Computed values

According to optB88-vdW, a slab model of the (112̄0) surface of PtPdNi₂ (about 8 Å thick, with Zn for the outermost Pd) has an E_vac − EF of 4.62 eV.
At the mBEEF level, a MgPtPd₄(100) slab (Cmmm) (7.8 Å film) shows an E_vac − EF of 4.77 eV.
According to v2-sregTM, the (100) surface of Zr2Zn3 (P4/mbm) (12.9 Å film) has an E_vac − EF of 3.40 eV.
At the optB88-vdW level, a Sc₂Ta₃C₄(001) slab (C2/m) (13.7 Å film) shows an E_vac − EF of 2.77 eV.
According to optB88-vdW, a slab model of the (101̄0) surface of Mn₂Fe₃Al₄ (about 14 Å thick (on the ordered crystal's own axes), with In for the outermost Al) has an E_vac − EF of 4.26 eV.
At the DFT (PBEsol) level, a TiSiGe(001) slab (P2/c) (8.4 Å film) shows an E_vac − EF of 4.35 eV.
At the rMS-RPBEl level, a MgGa₂Al₂(100) slab (I4/mmm) (10.3 Å film) shows an E_vac − EF of 4.19 eV.
At the HSE06+D3(BJ) level, a nanosheet of AgSeO₃ (P2₁/m) (2 layers) shows an E_vac − EF of 6.16 eV.
At the hybrid DFT (HSE06) level, a Ti₄CoCu₃(100) slab (I4mm) (4.3 Å film) shows an E_vac − EF of 4.00 eV.
At the DFT (PBEsol) level, an Y₄Ag₂ZnAl(101̄0) slab (R3̄m) (5.8 Å film) shows an E_vac − EF of 3.41 eV.
At the hybrid DFT (HSE06) level, a HfZr₂Ru₃(101̄0) slab (P3̄m1) (11.8 Å film) shows an E_vac − EF of 3.33 eV.
At the DFT (PBEsol) level, a Cu₂GeSSe₂(010) slab (Imm2) (11.5 Å film) shows an E_vac − EF of 4.89 eV.
According to TM, a NbNiSi₂(100) slab (P4/nmm) (8.9 Å film) has an E_vac − EF of 4.60 eV.
At the DFT (r2SCAN) level, a Ba₂ZnIn(110) slab (Fm3̄m) (5.8 Å film) shows an E_vac − EF of 2.46 eV.
At the SOGGA level, a Ca₄PdIn(001) slab (C2/c) (8.4 Å film) shows an E_vac − EF of 2.85 eV.
According to DFT (r2SCAN), a slab model of the (112̄0) surface of In₂AuCoSb₂ (about 9 Å thick (on the ordered crystal's own axes), with Ag for the outermost In) (remark: doubtful) has an E_vac − EF of 4.67 eV.
At the r2SCAN+SOC level, an Y₂SiSe(110) slab (I4₁/amd) (8.1 Å film) shows an E_vac − EF of 3.69 eV.
According to r2SCAN+D3(BJ)-ATM, a Ru₆Al₅P(001) slab (Immm) (18.8 Å film) has an E_vac − EF of 4.74 eV.
At the DFT-LDA level, the (110) surface of RbNa2Bi (Fm-3m) (16.9 Å film) shows an E_vac − EF of 3.05 eV.
At the DFT (PBEsol) level, a Nb₂IrPdSi₂(010) slab (Pmc2₁) (14.6 Å film) shows an E_vac − EF of 4.52 eV.
According to rev-vdW-DF2, a TaMoN(112̄0) slab (R3m) (7.4 Å film) has an E_vac − EF of 4.13 eV.
According to DFT (r2SCAN), a neutral Te vacancy (next to 2 Hf and 1 Ti) in a sheet of Hf2ZrTiTe8 (36-atom cell) has an E_vac − EF of 4.69 eV.
According to DFT (PBEsol), a Ni₂AuGa(100) slab (Pmma) (8.9 Å film) has an E_vac − EF of 4.50 eV.
According to hybrid DFT (HSE06), a MnAl₃(100) slab (P4₂/mnm) (6.2 Å film) has an E_vac − EF of 3.98 eV.
At the MS-PBEl level, the (10-10) surface of TiRhP (P-62m) (16.2 Å film) shows an E_vac − EF of 3.58 eV.
At the PBEsol+SOC level, a SmMnSi(100) slab (P4/nmm) (5.9 Å film) shows an E_vac − EF of 2.96 eV.
At the r2SCAN+rVV10 level, a Sc₄NiCu₂Ga(112̄0) slab (R3̄m) (6.8 Å film) shows an E_vac − EF of 3.79 eV.
According to HISS, an In₂AsSb(100) slab (P4/nmm) (5.7 Å film) has an E_vac − EF of 4.55 eV.
According to hybrid DFT (HSE06), a slab model of the (110) surface of GdPdBi (about 12 Å thick, with Y for the outermost Gd) has an E_vac − EF of 3.65 eV.
At the hybrid DFT (HSE06) level, a Hf₄Rh₃Zn(100) slab (I4/mmm) (6.9 Å film) (remark: doubtful: the cells may differ in a second way, such as a distortion that only some of them made, so their differences needn't come from the stated change) shows an E_vac − EF of 4.16 eV.
At the DFT (r2SCAN) level, a HfTiC₂(100) slab (Pmmn) (9.5 Å film) shows an E_vac − EF of 3.45 eV.
At the rMS-RPBEl level, a slab model of the (001) surface of TiNiAl₂ (about 12 Å thick (on the ordered crystal's own axes)) shows an E_vac − EF of 3.96 eV.